Crystal; Symmetry; Functional; E_form [eV atom⁻¹]
triclinic C11H19ClNNbOSi; P-1; r2SCAN+rVV10; -0.32
orthorhombic PtAuZn2; Pmm2; r2SCAN; -0.40
monoclinic C6H8N4S; C2/c; r2SCAN+rVV10; -0.03
SrCuCmS3; Cmcm; r2SCAN; -1.88
ScMg2Pd2Zn; Pmc21; r2SCAN; -0.59
triclinic SnP4O11; P-1; r2SCAN; -2.11
monoclinic V2Pd4Cu3; C2/m; r2SCAN; -0.18
K2Tl2CdF6; C2/m; r2SCAN; -2.40
rhombohedral SrPd2Sn; R-3m; r2SCAN; -0.73
orthorhombic SrCaGaGe; Amm2; r2SCAN; -0.66
trigonal Y2Ni3PtIn2; P3m1; r2SCAN; -0.57
tetragonal CaCu2GaAl; P4/nmm; r2SCAN; -0.28
rhombohedral Cs2Co3CrF12; R-3m; r2SCAN+U; -2.69
tetragonal Ti2VZn; P4/mmm; r2SCAN; -0.12
LaCu2GeN; Cmcm; r2SCAN; -0.58
TaNiIrPt; I-4m2; r2SCAN; -0.61